The Mg vacancy (V$_\text{Mg}$) in Ba$_2$Mg(BO$_3$)$_2$ in R$\bar{3}$m, no. 166 was studied in r2SCAN with HSE06 band edges, where its unpaired electrons (charge 0) equals 0.00, its unpaired electrons (charge -1) equals 1 and its unpaired electrons (charge -2) equals 0.00.

Within r2SCAN+rVV10 with HSE06 band edges, F at the O position (F$_\text{O}$) in C$_{15}$H$_{15}$NO$_8$ in P$\bar{1}$, no. 2 (Wyckoff site 2i, x = 0.05, y = 0.11, z = 0.1) is found to have a unpaired electrons (charge +1) of 0.00 and a unpaired electrons (charge 0) of 1.

Within r2SCAN with HSE06 band edges, the Fe vacancy (V$_\text{Fe}$) in orthorhombic FeSi$_2$ (8f site at (0, 0.19, 0.19), most favorable growth conditions for the defect) (remark: further charges may be stable) is found to have a formation energy with Fermi level in mid gap of 2.66 eV.

S vacancy in Ga2TeS4 in I4/m was studied in DD-RSH-CAM, where its transition level above valence band (+2/0) equals 0.65 eV, its transition level below conduction band (+2/0) equals 2.13 eV, its transition level above valence band (0/-1) equals 1.14 eV and its transition level below conduction band (0/-1) equals 1.65 eV.

The (101) surface plane of tetragonal YMn₂Ge₂ in I4/mmm, no. 139 (top layer Ge, then Mn) was studied in r2SCAN, where its surface energy equals 1.40 J/m².

The (001) surface of CuMoO4-III in P-1 (ending in O over O and Mo, from the bulk band edges) was studied in r2SCAN, where its ionization energy equals 8.36 eV.

Within HSE06, a (0 1 1)-oriented Rb$_2$PtS$_2$ surface in Immm, no. 71 (Rb termination above S, from the bulk band edges) is found to have an ionization energy of 3.28 eV.

Within r2SCAN, a (10$\bar{1}$0)-oriented BaTaS$_3$ surface in P6$_3$/mmc, no. 194 (BaS termination above 2 S) is found to have an outer atoms move out from slab middle (Ba) of -0.48 Å and an outer atoms move out from slab middle (S) of 0.02 Å.

Within r2SCAN, a (1 0 0)-oriented TiRhIrZn surface in F$\bar{4}$3m, no. 216 (half a layer of RhIr termination above TiZn) is found to have an outer atoms move out from slab middle (Ir) of -0.24 Å and an outer atoms move out from slab middle (Rh) of -0.24 Å.

Sc vacancy in BiSc(BO3)2 in R-3 (in the growth that favours it most) was studied in r2SCAN with HSE06 band edges, where its formation energy with Fermi level at valence band top (charge +1) equals 5.11 eV, its formation energy with Fermi level at valence band top (charge -1) equals 6.74 eV and its formation energy with Fermi level at valence band top (charge -3) equals 8.60 eV.

a (1 0 1)-oriented Ti$_2$VO$_6$ surface in P4$_2$/mnm, no. 136 (half a layer of V termination above O, from the bulk band edges) was studied in r2SCAN+U, where its ionization energy equals 6.54 eV.

a (1 0 1)-oriented YSc$_2$InO surface in P4/mmm, no. 123 (YSc termination above ScInO and, on the other side, ScInO termination above YSc) was studied in r2SCAN, where its mean surface energy equals 1.39 J/m² and its mean tensile surface stress averaged over directions equals 1.6 N/m.